Computed values

Q: What does r²SCAN+rVV10 give for the band of the rock of CH2 bonded to C and three Ru (one mode per cell) at the reacting site before the step Et* + H* → C2H6 (earlier: C2H6 dissociates at a bond to H) on pristine Ru(0001) slab (in-plane cell area of 1.0 nm²) (remark: not checked against measurements)?
A: The absolute IR intensity A per cell (E-field perpendicular to the surface) is 0.1 km/mol.

Task: estimate the PBEsol on rescaled r²SCAN geometries result for O trapped at a vacancy of C in zirconium monocarbide (space group Fm3̄m) (oxygen absorbed from gaseous O₂ at a site bordered by 6 Zr, counting the cost of creating the vacancy by moving one C to its elemental phase) (remark: not checked against measurements).
Answer: solution energy E_sol excluding zero-point energy -4.56 eV and E_sol incl. r2SCAN ZPE -4.54 eV

Task: estimate the r²SCAN+rVV10 result for the band of the Ge-H stretch of GeH2 bonded to C and Si (the lower in wavenumber of 2 such; one mode per cell) at the reacting site after the step GeH3CH3(g) → GeH2CH3* + H* (at the two atoms of one dimer (bare Si and bare Si)) on Si(001)-2×1 surface without adsorbates (in-plane cell area of 2.4 nm²) (remark: not checked against measurements; the product may have lower forms).
Answer: absolute IR intensity A per cell (E-field perpendicular to the surface) 0.6 km/mol

Task: estimate the PBE0-D3(BJ) on r²SCAN+rVV10 geometries result for one N2 molecule in glassy La₂Si₂O₇ (bottleneck of one cell, d(center–nearest atom) = 1.9 Å in the unperturbed host, guest–host d_min = 2.39 Å for N···O) (remark: not checked against measurements; a learned potential made the glass; bonds of the glass change; what the saddle joins is unconfirmed; a lower path may be missing; the top is approximate, as no saddle converged).
Answer: activation energy of permeability (peak of the lowest-barrier path across the glass, gas-phase reference) 2.34 eV and diffusion barrier (highest point on the lowest-barrier path through the glass, relative to the lowest-energy site) 1.90 eV

Task: estimate the r²SCAN result for C trapped at a vacancy in gold (space group Fm3̄m) (C coordinated by 5 Au).
Answer: QTAIM atomic charge q(C) -0.37 e and C Bader volume 8.7 Å³

Q: What does r²SCAN give for an O atom (bonded to 4 Zn; 2.82 Å from the defect) at an O vacancy with one H 2.9 Å away (charge -1; as H on metal; the missing O was bonded to 4 Zn; the metals nearest to the vacant site are Zn at 1.1 Å, Zn at 1.6 Å, Zn at 2.2 Å, Zn at 3.2 Å and Zn at 3.3 Å) in amorphous In-Ga-Zn oxide (In:Ga:Zn = 1:1:4) (remark: not checked against measurements; a learned potential made the glass; metals trap two of the electrons, and in HSE06 such forms are almost never as stable as charge +1; includes a lasting rearrangement of the glass; without the cell's charged background, about 0.2 eV higher per unit of positive charge; with the core hole its sign may differ)?
A: The initial-state contribution to the O 1s binding energy shift from the average over O atoms in the defect-free film is -0.24 eV and the initial-state O 1s core-level shift (CLS) from the same atom's binding energy in the pristine structure is -0.28 eV.

Task: estimate the binary-encounter-Bethe (BEB) theory on G0W0 levels//ωB97X-D3(BJ) result for gaseous SiH2FI (name: fluoroiodosilane) (remark: not checked against measurements).
Answer: total electron-impact ionization cross section at 100 eV 9.26 Å², total electron-impact ionization cross section at 200 eV 7.15 Å², total electron-impact ionization cross section at 500 eV 4.12 Å² and total electron-impact ionization cross section at 1000 eV 2.48 Å²

Task: estimate the HSE06 on r²SCAN geometries result for an added Ru atom in a-GeO₂ (net charge +1, Fermi energy at midgap, cell average over ground-state sites) (remark: not checked against measurements; a learned potential made the glass).
Answer: E_sol vs. isolated Ru atom -3.75 eV

Task: estimate the ωB97M-V//r²SCAN+rVV10 result for the ligand transfer F* + BBr3 → Br* + BFBr2, which hands Br to a top Zr atom (originally bonded to 5 F and 3 O) on ZrO₂(1̄11) (monoclinic, fluorinated surface, 18.0 F/nm²) (surface area of 1.33 nm² per cell) (remark: r2SCAN+rVV10 missed its lab check on barriers; a higher saddle may lie on the way; the starting site has a lower form; the surface is metastable, as it has a lower form).
Answer: energy barrier from the adsorbed state 0.37 eV, ETS relative to the separated reactants -0.17 eV and energy barrier of the back reaction from an intermediate 0.25 eV

Task: estimate the harmonic transition-state theory on rev-vdW-DF2 result for the reaction Al(CH3CH(CH2)CH3)F* → Al(CH3CH(CH2)CH3)* + F* on Al/Ru-terminated RuAl(110) (remark: this method missed its lab check on barriers).
Answer: log₁₀ of the forward rate constant kf (s⁻¹) at 200 °C 7.8, log₁₀ of the forward rate constant kf (s⁻¹) at 300 °C 8.9, log₁₀ of the forward rate constant kf (s⁻¹) at 400 °C 9.6 and log10 of the reverse rate constant in s⁻¹ at 300 °C, per site at unit coverages 13.0

Task: estimate the PBE0-D3(BJ)/SMD//B3LYP-D4 result for H₃PO₄-assisted hydrolysis of the Si–N bond in the SiBN cluster model Si(NH₂)₃-NHBH₂ in aqueous solution (3 extra explicit H2O, [etchant] = 1 M, associative pathway) (remark: this method missed its lab check).
Answer: relative Gibbs energy of the pre-reactive complex (25 °C, separated reactants as zero) -20.7 kJ/mol, free energy of the Si–O bond-forming transition state TS1 relative to the isolated reactants at 25 °C 0.0 kJ/mol, Gibbs free energy at 25 °C of adduct intermediate Int1 referenced to the infinitely separated reactants -25.9 kJ/mol, Gibbs energy ΔG at 25 °C of transition state 2 (2 hydrogen transfers) referenced to infinitely separated reactants -24.5 kJ/mol, relative Gibbs energy of the adduct INT2 (25 °C, separated reactants as zero) -71.7 kJ/mol and ΔG(separated reactants → adduct IM3) at 25 °C -57.2 kJ/mol

Task: estimate the HSE06 ΔSCF on r²SCAN+rVV10 geometries result for a C atom (in C2H5S; bonded to 2 H, C and S) of reacted EtSH (split into C2H5S (on Zn) and H (on O)) on bare wurtzite ZnO(10-10) (coverage 0.75 per nm²) (remark: its lab check passed, but had no case like this; other products may be lower).
Answer: C 1s binding energy (referenced to the vacuum level of the adsorbate-free surface, calibrated to one measured line) 290.27 eV

Task: estimate the r²SCAN result for O at the Σ9 (221)[1-10] symmetric tilt grain boundary in bcc W (one solute atom per 0.90 nm²) (remark: not checked against measurements).
Answer: solute segregation energy at the fracture surface, lowest-energy site of both surfaces, relative to an interstitial site in bulk W (negative means attraction to the surface) -5.33 eV

Q: What does HSE06 ΔSCF on r²SCAN+rVV10 geometries give for a surface O atom (bonded to Si, and to V of the adsorbate; level with the adsorbate-free surface's top heavy atom) beside the adsorbed product of the step O-VOCl2* + H → O-VOCl* + HCl (earlier: VOCl3 binds at O-H and loses Cl as HCl) on α-cristobalite SiO₂(101) slab with single (Q3) silanols at a coverage of 4.9 nm⁻² (adsorbed at a surface density of 0.61 × 10¹⁴ per cm²) (remark: its lab check passed, but had no case like this; the product may have lower forms)?
A: The O 1s binding energy (referenced to the vacuum level of the adsorbate-free surface, calibrated to one measured line) is 536.94 eV and the ΔBE(O 1s) vs. the substrate peak is -1.01 eV.

Task: estimate the r²SCAN on HSE06 geometries result for a Sr(Al) center in aluminum nitride (charge +1, spin 1, about Cs symmetry, nucleus: N with 4 Al at 1.85 to 1.90 Å, 2.78 Å from the atom with the most spin, mean of 2 alike) (remark: in a test radical the isotropic part was over 25% off the all-electron value).
Answer: isotropic ¹⁴N hfcc 2.27 MHz and nitrogen-14 anisotropic hyperfine parameter (A∥ − a)/2 1.71 MHz

Q: What does harmonic transition-state theory on r²SCAN+rVV10//rev-vdW-DF2 give for the reaction BH3* → BH2* + H* on Rh(211) precovered with 1.7 acac per nm² (1.78 nm² cell, acac: acetylacetonate) (remark: the same calculation in rev-vdW-DF2 missed its lab check on clean surfaces' barriers; the slab's lower magnetic state isn't used)?
A: The log₁₀ of the forward rate constant kf (s⁻¹) at 200 °C is 13.0, the log₁₀ of the forward rate constant kf (s⁻¹) at 300 °C is 13.1 and the log₁₀ of the forward rate constant kf (s⁻¹) at 400 °C is 13.1.

Q: What does r²SCAN give for Os diffusion via vacancies in copper (space group Fm3̄m) (occupying the Cu lattice site, associated with a missing Cu atom)?
A: The net Bader charge of the Os atom in the transition state is -0.29 e, the magnetic moment of Os at the transition state is 0 μ_B, the relaxation volume at the saddle point is -0.2 Å³ and the minimum Os-Cu distance at the transition state is 2.41 Å.

Task: estimate the GGA-PBEsol result for polar orthorhombic (Pca21) HfO2 with Y on 12.5% of the cation sites and compensating vacancies on 3.12% of the O sites ((001) film at +2% biaxial strain, one quasi-random Hf28Y4O62 cell) (remark: not checked against measurements).
Answer: one third of the trace of the static dielectric tensor at fixed strain 25.2, static relative permittivity εr along the film normal at constant strain 27.0, mean electronic dielectric constant 4.96, low-frequency dielectric constant along [100], the long axis, at constant strain 21.4, ε22^S (static) 27.2 and static relative permittivity εr along the polar c-axis at constant strain 27.0

Task: estimate the LAK on r²SCAN geometries result for an In atom (bonded to 6 O; 3.94 Å from the defect) at interstitial H (charge -1; as a hydroxyl; nearest metals In at 2.5 Å, In at 2.5 Å, In at 2.6 Å, In at 2.8 Å and Ga at 3.0 Å) in amorphous In-Ga oxide (In:Ga = 1:1) (remark: such values missed their lab check, which had only other elements; a learned potential made the glass; metals trap two of the electrons, and in HSE06 such forms are almost never as stable as charge +1; includes a lasting rearrangement of the glass; the sign means little, as η is near 1).
Answer: QCC C_Q for In-115 -108 MHz

Q: What does RPBE ΔSCF on r²SCAN+rVV10 geometries give for a C atom (in C10H9Ni; bonded to H, 2 C and Ni; one of 4 alike) of reacted NiCp2 (split into C10H9Ni (on Mo) and H (on Mo)) on pristine molybdenum (110) substrate (adsorbed at a surface density of 0.89 × 10¹⁴ per cm²) (remark: not checked against measurements; other products may be lower)?
A: The EB(C 1s) + Φ(adsorbate-free surface) − EB(C 1s of C bonded to 4 H in gas-phase CH₄) is -2.27 eV.

Q: What does r²SCAN ΔSCF on HSE06 geometries give for an O atom (bonded to 2 Si at 1.62 to 1.64 Å with an angle of 138°; 2.5 Å from the defect's centre; 0.8 Å into the Si0.5Ge0.5 from the interface) at interstitial H (charge -1; 1.0 Å into the amorphous SiO2 from the interface) in a stack of SiO₂ on Si₀.₅Ge₀.₅(001) biaxially strained to the Si lattice constant (remark: atoms' shifts narrowly missed their lab check; one small model of the interface; the alloy is an ordered stand-in; includes a wider rearrangement of the stack; atoms move off their sites; includes this model's interface dipole)?
A: The O 1s binding energy shift relative to the average inside the defect-free amorphous SiO₂ is -1.93 eV.

Q: What does LAK ΔSCF on r²SCAN geometries give for an N atom (bonded to 5 Ti at 2.03 to 2.20 Å; 2.9 Å from the defect's centre; in the electrode's outer plane) at O on N's site (in the electrode's outer plane) in a stack of TiN(001)/m-ZrO₂(010)/TiN(001) stack (remark: atoms' shifts narrowly missed their lab check; one small model of the interface; the stack has a lower, rebuilt form; the stack's own moments are left out)?
A: The N 1s CEBE (zero at EF, scale calibrated to one measured line) is 396.47 eV and the EB(N 1s) − mean EB(N 1s, defect-free electrode interior) is -0.50 eV.

Q: What does B2GP-PLYP-D3(BJ)//ωB97X-D3(BJ) give for the gas-phase dissociative ionization e⁻ + SbCl3(NHMe2) → SbCl2(NHMe2) + Cl⁺ + 2 e⁻ (remark: not checked against measurements)?
A: The thermochemical threshold at 0 K is 16.36 eV.

Q: What does rev-vdW-DF2 give for the decomposition of Ni(CH₂CHCH₂)₂* to Ni(CH₂CHCH₂)* + CH₂CHCH₂* on I-covered Ni/Si-terminated NiSi(111) at 5.2 I/nm² (in-plane cell area 1.16 nm²) (remark: this method missed its lab check on clean surfaces' barriers; the saddle has no imaginary mode on a rigid slab; the surface itself rearranges)?
A: The apparent activation energy relative to the gas-phase reactant is -0.69 eV and the ΔETS relative to the clean surface (gas-phase reference for both) is 1.91 eV.

Task: estimate the PBEsol on HSE06 geometries result for an O vacancy (charge -2; 4.5 Å into the orthorhombic Hf0.5Zr0.5O2 from the interface; nearest its centre are Zr at 1.8 Å, Zr at 2.0 Å and Hf at 2.1 Å) in a stack of orthorhombic Hf0.5Zr0.5O2(100) on amorphous SiO2 (remark: atoms' shifts narrowly missed their lab check; one small model of the interface; the alloy is an ordered stand-in).
Answer: defect-induced O 1s core-level binding energy shift (initial-state approximation, mean of 2 atoms at 2.9 Å from the defect centre, lower-valued of 2 groups there) -0.28 eV, defect-induced O 1s XPS binding energy shift in the initial-state approximation for the one atom of the higher-valued of 2 types located 2.9 Å from the center of the defect -0.18 eV, defect-induced initial-state O 1s core-level shift for one atom 3.0 Å from the defect center -0.33 eV, defect-induced initial-state O 1s core-level shift for one atom 3.1 Å from the defect center -0.21 eV, defect-induced initial-state O 1s core-level shift for one atom 3.2 Å from the defect center -0.13 eV and defect-induced initial-state Hf 4f core-level shift for one atom 3.2 Å from the defect center -0.35 eV

Q: What does r²SCAN+rVV10 give for acetylacetone (enol) adsorbed on hydroxylated α-Al2O3(0001), with 5.1 terminal OH and 5.1 bridging OH per nm² (coverage 0.73 per nm², intact) (remark: a bond of the surface opens)?
A: The total Bader charge summed over the adsorbate atoms, net of nuclear charge is -0.06 e and the change in vacuum level on adsorption is -1.50 eV.

Task: estimate the ωB97M-V//ωB97X-D3(BJ) result for the gas-phase dissociation ZrF2(NMe2)⁺ → ZrF2 + NMe2⁺ (rearranged) (remark: not checked against measurements; a ground state's spin is unsure).
Answer: E_diss at 0 K 3.21 eV

Q: What does rev-vdW-DF2 give for an ordered monolayer of the alcohol C10H5F17O (R-OH → RO* + ½ H2, R = 1H,1H,2H,2H-perfluorodecyl) on pristine (111) facet of Ir (coverage 3.14 molecules nm⁻², 2 per surface cell)?
A: The no. of gauche bonds in tails is 0 per cell, the mean number of surface anchoring bonds is 1.5 per molecule and the average length of the bonds between the molecule's oxygen and surface iridium is 2.11 Å.

Q: What does HISS give for interstitial O near the a-SiO₂/a-InGaZnO₄ interface (1.2 Å into the amorphous InGaZnO4 from interface 1, bonded to 1 In + 1 O at charge +2, bonded to 2 Ga + 1 In at charge -2) (remark: one site in one model; includes a wider rearrangement of the stack; the defect moves or rebonds away from this site; not converged with the cell's size; the same calculation in HSE06 missed its lab check)?
A: The defect effective U parameter centered on charge state +1 is 0.10 eV.

Q: What does HSEsol give for a nearest-neighbor Al(Si)–P(Si) pair in zirconium orthosilicate (space group I4₁/amd) (lowest formation energy configuration for each q) (remark: not checked against measurements)?
A: The transition level ε(+/0) measured from the VBM is 0.34 eV, the pressure derivative of the (+1/0) level position above the valence-band maximum is -4 meV/GPa and the pressure coefficient of the depth of the (+1/0) charge transition level below the conduction band edge is 29 meV/GPa.

Q: What does LDA on PBEsol geometries give for non-crystalline Co₃₅W₆₅ (quenched melt, initial moments set parallel) (remark: not fully relaxed; a learned potential made the glass)?
A: The mean on-site moment magnitude is 0.00 μ_B and the largest atomic moment (magnitude) is 0.05 μ_B.

Task: estimate the r²SCAN+rVV10 result for a free-standing ZrO₂ slab (parent phase: monoclinic P21/c, orientation: (1̄11), cation layers: 6) (with 2 H2O taken up on each face, doped with 1 Al for Zr and 1 interstitial H per 44 Å² cell, dopants in the outermost cation layer) (remark: not checked against measurements; sensitive to the arrangement of H).
Answer: change in the vacuum level difference across the slab relative to the undoped slab (surface closer to the dopants minus surface farther away) -0.45 eV